With vdW-DF3-opt1, we obtain for SrCoGa5 (P4/mmm) a N(E) within ~0.4 eV of EF of 0.437 states/eV per atom.
With TM, we obtain for Bi replacing Sc (Bi_Sc) in YScO2 (R-3m) (1 in 7) (remark: doubtful: it includes the strain energy of another functional's geometry) a ΔE_sub of 1.11 eV.
Calculations on neutral antisite Ga on the Sc sublattice (Ga_Sc) (next to 4 Ga, 1 Pd and 3 Rh) in Sc4RhPdGa2 (R-3m) (32-atom cell) with r2SCAN yield an average outward movement of the atoms coordinating the defect site of -0.008 Å and a maximum host-atom displacement of 0.339 Å.
With HSE06, we obtain for Ge replacing C (Ge_C) (site 5 of 8) in Ti3Si5C8 (R3m) (12.5% Ge) a calculated gap between the highest occupied and lowest unoccupied levels of 0.000 eV.
Calculations on ZrRhCuSi2 (I-4m2) with PBEsol yield a V/N of 14.5 Å^3/atom.
With r2SCAN, we obtain for neutral H in an interstitial position (H_i) in WSTe (P-6m2) (24-atom cell, from the pure elements) (remark: doubtful: it includes the strain energy of another functional's geometry) a formation energy E_f of 0.45 eV.
Calculations on a (11-20)-oriented MgHgBeS3 surface (P3m1) (5.8 Å film) with HSE06@PBE yield a calculated bandgap energy of 3.09 eV.
With HSE06, we obtain for Bi substituting for Sb in Zr5FeSb3 (P63/mcm) (1 in 12) (remark: doubtful: it includes the strain energy of another functional's geometry) a ΔE_sub of 1.11 eV.
Calculations on the (11-20) surface of La2IrAg (R-3m) (4.2 Å film) with r2SCAN+SOC yield a N(E) within ~0.2 eV of EF of 0.668 states/eV per atom.
With PBEsol, we obtain for a (001)-oriented ScZnIn2 surface (Cmcm) (9.9 Å film) a work function Φ of 4.01 eV.
With PET-OMAD-S (machine-learned potential), we obtain for LaCuRhGe2 (I-4m2) a formation energy from the elements of -0.70 eV/atom.
With PBEsol, we obtain for the (001) surface of SrN (C2/m) (19.9 Å film) a work function Φ of 1.74 eV.
Calculations on Ti8N3O2 (C2/m) with MACE-MPA-0 (machine-learned potential) yield a V/N of 11.5 Å^3/atom.
Calculations on a (101)-oriented VMoTaO6 surface (P-42_1m) (8.3 Å film) with HSE12 yield an ionization potential (IP) of 5.47 eV.
Calculations on a (100)-oriented SrAuGa2Sn surface (Imm2) (6.5 Å film) with PBEsol (remark: doubtful) yield a N(E) within ~0.2 eV of EF of 0.575 states/eV per atom.
With BEEF-vdW, we obtain for a neutral missing Yb atom (v_Yb) in LiYbCu2P2 (P-3m1) (24-atom cell) a N(E) within ~0.4 eV of EF of 0.307 states/eV per atom.